Simulation summary

We ran PBEsol on monoclinic CoNiSi2 [P2_1, monoclinic] ([010], [001] shear strain component = +5.4%) and found that its N(E) within ~0.2 eV of E_F is 0.407 states/eV per atom, its energy difference ΔE with respect to the unstrained lattice is 9.897 meV/atom and its shearing stress is 5.344 GPa.